First-principles data

Task: estimate the HSE06 on r²SCAN geometries result for an In atom (bonded to 6 O at 2.08 to 2.65 Å) in amorphous indium-gallium oxide (1:5 In:Ga) (defect-free quenched configuration #3) (remark: such values missed their lab check, which had only other elements; a learned potential made the glass).
Answer: C_Q(¹¹⁵In) -259 MHz

Q: What does PBE0-D3(BJ)/SMD//B3LYP-D4 give for Al–N bond cleavage in AlCl₂(H₂O)-NH₂ (a cluster model of AlN) by HF in aqueous solution (1 M etchant, 3 more waters treated explicitly, bond from the metal to the incoming group forms first) (remark: this method missed its lab check; the metal has fewer neighbors than in many solids, so may react far more easily than its film; the metal may hold too few waters; ωB97M-V's barriers on metals are below measured ones)?
A: The overall free-energy barrier ΔG‡ (25 °C, largest climb from the reactants or any earlier minimum) is 54.7 kJ/mol and the log10 k (Eyring, per bond, k in s⁻¹, 25 °C, 1 M etchant) is 3.2.